Calculated properties

Task: estimate the AM05 result for WS3 (tungsten trisulfide) (Pm-3m).
Answer: density of electronic states g(E) within roughly 0.2 eV on either side of the Fermi level 0.625 states/eV per atom, mean carrier speed at the Fermi energy 5.363 10⁵ m/s, Voigt–Reuss–Hill shear modulus 43.82 GPa, aggregate Young's modulus Y (VRH) 115.1 GPa, c11 234.7 GPa and c12 36.98 GPa

Q: What does GGA-PBE give for Ti2CN (R-3m)?
A: The density of electronic states g(E) within roughly 0.2 eV on either side of the Fermi level is 0.346 states/eV per atom.

Q: What does rVV10 give for Cu5FBr4 (I4/mmm) (pressure: 6 GPa)?
A: The density of electronic states g(E) within roughly 0.2 eV on either side of the Fermi level is 0.088 states/eV per atom.

Q: What does GGA-PBEsol give for AuAg3 (Cmmm) (+3.6% shear strain between [010] and [100])?
A: The density of electronic states g(E) within roughly 0.2 eV on either side of the Fermi level is 0.277 states/eV per atom.